Crystal & Case & Method & Remark & Result \\
\hline
amorphous HfO2 surface with an OH density of 6.7 nm⁻² & reaction C7H18NO3Si* + H* → C7H19NO3Si at a full inhibitor layer of (3-aminopropyl)triethoxysilane (bound by APTES + H* → SiC7H18NO2* + C2H6O; 1.7 per nm²), 1.19 nm² of surface per supercell & transition-state theory on r²SCAN+rVV10 & this method missed its lab check on layers' densities and losses; one patch of a glass that a learned potential made; the reference surface relaxed to a lower form & log10 of the rate constant of desorption of the gaseous product in s⁻¹ (250 °C) -4.4 \\
amorphous SiO2 with 4.1 OH per nm² & reaction O-H* + Al(iBu)3 → O-Al(iBu)2* + isobutane (Al(iBu)3 = triisobutylaluminium) at a full inhibitor layer of (dimethylamino)trimethylsilane (bound by SiMe3(NMe2) + H* → SiC3H9* + C2H7N; 2.8 per nm²), 1.45 nm² cell, gas at 10 Pa & transition-state theory on optB88-vdW//r²SCAN+rVV10 & not checked against measurements; one patch of a glass that a learned potential made; the slab has a lower form; with estimated vibrations & log10 of the net rate per site in s⁻¹, ignoring competing reactions (150 °C) -12.8; log10 of the net rate per site in s⁻¹, ignoring competing reactions (250 °C) -11.1; log10 of the net rate per site in s⁻¹, ignoring competing reactions (350 °C) -9.9 \\
H/O/TiN(111) with a full O layer on the next-layer N sites and an H:O ratio of 1:3, H sitting on O & reaction O-H* + Ru(C6H6)(chd) → O-Ru(chd)(C6H6·H)* (Ru(C6H6)(chd) = (benzene)(1,3-cyclohexadiene)ruthenium), 0.93 nm² of surface per supercell & optB88-vdW//r²SCAN+rVV10 & r2SCAN+rVV10 missed its lab check on barriers & activation barrier (from the adsorbed state) 1.90 eV; transition-state energy (relative to the separated reactants) 0.85 eV \\
bare Cu(100) & reaction HfCl4 → HfCl3* + Cl* at a full inhibitor layer of butanethiol (bound by BuSH → C4H9S* + ½ H2; 5.9 per nm²), 1.01 nm² cell & optB88-vdW//r²SCAN+rVV10 & not checked against measurements; an inhibitor lifts off the surface, over an unknown barrier; includes a rearrangement of the surface; the inhibitors move aside, over an unknown barrier & transition-state energy (relative to the separated reactants) 1.32 eV; activation barrier (from the adsorbed state) 1.78 eV; shift of the transition-state energy by the inhibitor (inhibited less uninhibited surface, each at its best site) 2.17 eV \\
bare Ru(0001) & reaction [C6H8]H* + RuO4 → [C6H8]ORuO2(OH)* at a full inhibitor layer of 1-hexyne (bound by BuCCH → C6H9* + ½ H2; 6.3 per nm²), 1.57 nm² cell & optB88-vdW//r²SCAN+rVV10 & not checked against measurements; an unconfirmed saddle & transition-state energy (relative to the separated reactants) 0.40 eV \\
bare W(110) slab & reaction [C2H5O]* + Mo(cht)(CO)3 → [C2H5O]Mo(cht)(CO)2* + CO (Mo(cht)(CO)3 = tricarbonyl(cycloheptatriene)molybdenum) at a full inhibitor layer of ethanol (bound by EtOH → C2H5O* + ½ H2; 6.7 per nm²), less one molecule per cell,, at a gas pressure of 10 Pa, in a 1.48 nm² simulation cell & transition-state theory on optB88-vdW//r²SCAN+rVV10 & not checked against measurements; from a constrained structure, not a true saddle; other bonds change too; the reference layer relaxed to a lower form; the top is only an upper limit; the top may be a constrained point on the way into the layer; with estimated vibrations & log10 of the rate constant of the reaction from the adsorbed state in s⁻¹ (250 °C) -8.2 \\
bare Mo(110) slab & reaction [O]* + Mo(cht)(CO)3 → [O]Mo(cht)(CO)2* + CO (Mo(cht)(CO)3 = tricarbonyl(cycloheptatriene)molybdenum) at a full inhibitor layer of acetic acid (bound by AcOH → C2H3O* + O* + ½ H2; 3.9 per nm²), 1.54 nm² of surface per supercell & optB88-vdW//r²SCAN+rVV10 & not checked against measurements & reaction energy (from the separated reactants to the separated products) 0.81 eV \\